Within r2SCAN shifted to the HSE06 gap, TlAcBi₂O₆ [R3, No. 146] is found to have a zero-frequency electronic refractive index of 2.32, a high-frequency dielectric constant ε∞ of 5.40, an index of refraction n for 589 nm light of 2.45, a long-wavelength refractive-index anisotropy of 0.089, a birefringence (λ = 589 nm) of 0.123 and an Abbe no. of 13.
Within r2SCAN shifted to the HSE06 gap, LiScSeS [R3m, No. 160] is found to have a zero-frequency electronic refractive index of 2.53, a high-frequency dielectric constant ε∞ of 6.38, an index of refraction n for 589 nm light of 2.72, a long-wavelength refractive-index anisotropy of 0.169, a birefringence (λ = 589 nm) of 0.252 and a direct-transition absorption onset at α = 1 × 10⁴ cm⁻¹ of 3.16 eV.
Within r2SCAN+rVV10 shifted to the HSE06 gap, Zn₂PuBr₈ [C2/m, No. 12] is found to have a zero-frequency electronic refractive index of 2.16, a high-frequency dielectric constant ε∞ of 4.68, an index of refraction n for 589 nm light of 1.93, a long-wavelength refractive-index anisotropy of 0.208, a birefringence (λ = 589 nm) of 0.391 and a direct-transition absorption onset at α = 1 × 10⁴ cm⁻¹ of 1.14 eV.
Within r2SCAN+U shifted to the HSE06 gap, Li₃Ni₃O₃F₅ [Cm, No. 8] is found to have a zero-frequency electronic refractive index of 1.93, a high-frequency dielectric constant ε∞ of 3.74, an index of refraction n for 589 nm light of 2.25, a long-wavelength refractive-index anisotropy of 0.508, a birefringence (λ = 589 nm) of 0.962 and a direct-transition absorption onset at α = 1 × 10⁴ cm⁻¹ of 2.26 eV.
Within r2SCAN shifted to the HSE06 gap, Rb₃Ta(O₂)₄ [I-42m, No. 121] is found to have a zero-frequency electronic refractive index of 1.66, a high-frequency dielectric constant ε∞ of 2.76, an index of refraction n for 589 nm light of 1.68, a long-wavelength refractive-index anisotropy of 0.090, a birefringence (λ = 589 nm) of 0.093 and an Abbe no. of 57.
Cr₂Se₃S [P3m1, No. 156] was studied in r2SCAN+rVV10 shifted to the HSE06 gap, where its zero-frequency electronic refractive index equals 4.63, its high-frequency dielectric constant ε∞ equals 21.5, its index of refraction n for 589 nm light equals 4.10, its long-wavelength refractive-index anisotropy equals 2.043, its birefringence (λ = 589 nm) equals 0.614 and its direct-transition absorption onset at α = 1 × 10⁴ cm⁻¹ equals 0.56 eV.
Bi₂OSe₂ [Ibam, No. 72] was studied in r2SCAN shifted to the HSE06 gap, where its zero-frequency electronic refractive index equals 3.59, its high-frequency dielectric constant ε∞ equals 12.9, its index of refraction n for 589 nm light equals 4.95, its long-wavelength refractive-index anisotropy equals 0.659, its birefringence (λ = 589 nm) equals 1.303 and its direct-transition absorption onset at α = 1 × 10⁴ cm⁻¹ equals 1.80 eV.
Within r2SCAN shifted to the HSE06 gap, CdAl₂GeO₆ [C2/c, No. 15] is found to have a zero-frequency electronic refractive index of 1.74, a high-frequency dielectric constant ε∞ of 3.02, an index of refraction n for 589 nm light of 1.76, a long-wavelength refractive-index anisotropy of 0.071, a birefringence (λ = 589 nm) of 0.072 and an Abbe no. of 43.
Tl3UGe2Te6 [C2/m] was studied in r2SCAN+rVV10 shifted to the HSE06 gap, where its zero-frequency electronic refractive index equals 4.30, its high-frequency dielectric constant ε∞ equals 18.5, its index of refraction n for 589 nm light equals 4.98, its long-wavelength refractive-index anisotropy equals 0.137, its birefringence (λ = 589 nm) equals 0.398 and its direct-transition absorption onset at α = 1 × 10⁴ cm⁻¹ equals 0.88 eV.
Within r2SCAN shifted to the HSE06 gap, Zr6Nb2O17 [C2] is found to have a zero-frequency electronic refractive index of 2.26, a high-frequency dielectric constant ε∞ of 5.12, an index of refraction n for 589 nm light of 2.32, a long-wavelength refractive-index anisotropy of 0.072, a birefringence (λ = 589 nm) of 0.079 and an Abbe no. of 32.
Sr3(BO3)2 [R-3c] was studied in r2SCAN shifted to the HSE06 gap, where its zero-frequency electronic refractive index equals 1.69, its high-frequency dielectric constant ε∞ equals 2.86, its index of refraction n for 589 nm light equals 1.71, its long-wavelength refractive-index anisotropy equals 0.084, its birefringence (λ = 589 nm) equals 0.088 and its Abbe no. equals 64.
CaAgScF₆ [P4₂nm, No. 102] was studied in r2SCAN shifted to the HSE06 gap, where its zero-frequency electronic refractive index equals 1.50, its high-frequency dielectric constant ε∞ equals 2.24, its index of refraction n for 589 nm light equals 1.51, its long-wavelength refractive-index anisotropy equals 0.021, its birefringence (λ = 589 nm) equals 0.021 and its Abbe no. equals 69.
Ac₂O₂Se [P-3m1, No. 164] was studied in r2SCAN shifted to the HSE06 gap, where its zero-frequency electronic refractive index equals 2.16, its high-frequency dielectric constant ε∞ equals 4.68, its index of refraction n for 589 nm light equals 2.23, its long-wavelength refractive-index anisotropy equals 0.038, its birefringence (λ = 589 nm) equals 0.043 and its Abbe no. equals 23.
Within r2SCAN+rVV10 shifted to the HSE06 gap, CsLiUSe₃ [Cmcm, No. 63] is found to have a zero-frequency electronic refractive index of 2.21, a high-frequency dielectric constant ε∞ of 4.87, an index of refraction n for 589 nm light of 2.33, a long-wavelength refractive-index anisotropy of 0.192, a birefringence (λ = 589 nm) of 0.281 and a direct-transition absorption onset at α = 1 × 10⁴ cm⁻¹ of 2.68 eV.
Within r2SCAN+rVV10 shifted to the HSE06 gap, NaEuHgSb [F-43m, No. 216] is found to have a zero-frequency electronic refractive index of 4.86, a high-frequency dielectric constant ε∞ of 23.6, an index of refraction n for 589 nm light of 5.63, a direct-transition absorption onset at α = 1 × 10⁴ cm⁻¹ of 0.81 eV, a calculated absorption onset relative to the band gap of 0.05 eV and a direct-transition absorption onset at α = 10 × 10⁴ cm⁻¹ of 0.89 eV.
Within r2SCAN+rVV10 shifted to the HSE06 gap, Y₂GeTe₄ [C2/m, No. 12] is found to have a zero-frequency electronic refractive index of 3.43, a high-frequency dielectric constant ε∞ of 11.8, an index of refraction n for 589 nm light of 4.95, a long-wavelength refractive-index anisotropy of 0.193, a birefringence (λ = 589 nm) of 1.306 and a direct-transition absorption onset at α = 1 × 10⁴ cm⁻¹ of 1.54 eV.
Cs₃Bi₂NpSe₆ [C2/m, No. 12] was studied in r2SCAN+rVV10 shifted to the HSE06 gap, where its zero-frequency electronic refractive index equals 2.57, its high-frequency dielectric constant ε∞ equals 6.62, its index of refraction n for 589 nm light equals 2.80, its long-wavelength refractive-index anisotropy equals 0.155, its birefringence (λ = 589 nm) equals 0.221 and its direct-transition absorption onset at α = 1 × 10⁴ cm⁻¹ equals 2.57 eV.
PbB₂O₃F₂ [P31m, No. 157] was studied in r2SCAN shifted to the HSE06 gap + spin-orbit coupling, where its zero-frequency electronic refractive index equals 1.81, its high-frequency dielectric constant ε∞ equals 3.27, its index of refraction n for 589 nm light equals 1.84, its long-wavelength refractive-index anisotropy equals 0.020, its birefringence (λ = 589 nm) equals 0.022 and its Abbe no. equals 45.
Within r2SCAN+rVV10 shifted to the HSE06 gap, NaPbVO₄ [P2₁/m, No. 11] is found to have a zero-frequency electronic refractive index of 2.03, a high-frequency dielectric constant ε∞ of 4.13, an index of refraction n for 589 nm light of 2.09, a long-wavelength refractive-index anisotropy of 0.085, a birefringence (λ = 589 nm) of 0.097 and an Abbe no. of 24.
Cs₃PbZn₂F₉ [P-3m1, No. 164] was studied in r2SCAN shifted to the HSE06 gap + spin-orbit coupling, where its zero-frequency electronic refractive index equals 1.66, its high-frequency dielectric constant ε∞ equals 2.74, its index of refraction n for 589 nm light equals 1.68, its long-wavelength refractive-index anisotropy equals 0.002, its birefringence (λ = 589 nm) equals 0.002 and its Abbe no. equals 46.
DyScO2Se [P21/m] was studied in r2SCAN shifted to the HSE06 gap, where its zero-frequency electronic refractive index equals 2.28, its high-frequency dielectric constant ε∞ equals 5.21, its index of refraction n for 589 nm light equals 2.38, its long-wavelength refractive-index anisotropy equals 0.138, its birefringence (λ = 589 nm) equals 0.171 and its Abbe no. equals 18.
Within r2SCAN shifted to the HSE06 gap, AlTaO4 [I41md] is found to have a zero-frequency electronic refractive index of 2.04, a high-frequency dielectric constant ε∞ of 4.15, an index of refraction n for 589 nm light of 2.08, a long-wavelength refractive-index anisotropy of 0.085, a birefringence (λ = 589 nm) of 0.088 and an Abbe no. of 35.
Within r2SCAN+rVV10 shifted to the HSE06 gap, Na₂HPO₃·5H₂O [Pmn2₁, No. 31] is found to have a zero-frequency electronic refractive index of 1.46, a high-frequency dielectric constant ε∞ of 2.13, an index of refraction n for 589 nm light of 1.47, a long-wavelength refractive-index anisotropy of 0.020, a birefringence (λ = 589 nm) of 0.020 and an Abbe no. of 75. When Na2HPO3·5H2O (Pmn21) is measured, the refractive index is 1.443 (at 589 nm, 298 K).
Within r2SCAN+rVV10 shifted to the HSE06 gap, C7H14CdN2O11P2 [P-1] is found to have a zero-frequency electronic refractive index of 1.72, a high-frequency dielectric constant ε∞ of 2.96, an index of refraction n for 589 nm light of 1.76, a long-wavelength refractive-index anisotropy of 0.244, a birefringence (λ = 589 nm) of 0.279 and an Abbe no. of 23.